First-principles data

An O atom (bonded to 3 In and 1 Zn; 3.55 Å from the defect) at an O vacancy (charge 0; the missing O was bonded to 1 In, 1 Ga and 1 Zn; nearest metals Zn at 1.6 Å, Ga at 1.9 Å, In at 1.9 Å, Ga at 2.6 Å and Ga at 3.0 Å) in amorphous InGaZnO4 was studied in HSE06 on r2SCAN geometries (remark: such values missed their lab check; a learned potential made the glass; the sign means little, as η is near 1), where its ¹⁷O quadrupolar coupling constant C_Q equals -2.47 MHz.